Calculated properties

r²SCAN on r²SCAN+rVV10 geometries run on hydroxylated m-HfO2(001) slab with 7.6 bridge-bonded OH per nm² of surface, surface O atom (bonded to H and Hf, and to Zr of the adsorbate; 0.4 Å above the adsorbate-free surface's top heavy atom) beside reacted Zr(NMe2)4 (turned into C8H26N4Zr (with H2 from the slab, on O)), 0.95 nm⁻² coverage (remark: other products may be lower) finished: ground-state Bader charge of O = -1.35 e, Bader charge of O with the core hole (hole charge included) = -0.85 e
r²SCAN on r²SCAN+rVV10 geometries run on α-cristobalite SiO2(101) slab with single (Q3) silanols at a coverage of 4.9 nm⁻², O atom (in H3O2Si; bonded to O and Si) of the adsorbed product of the step O-SiH3* + H2O2 → O-SiH2(OOH)* + H2 (earlier: SiH3(NiPr2) binds at O-H and loses NiPr2 as HNiPr2), 0.61 nm⁻² coverage (remark: the product may have lower forms) finished: ground-state Bader charge of O = -0.81 e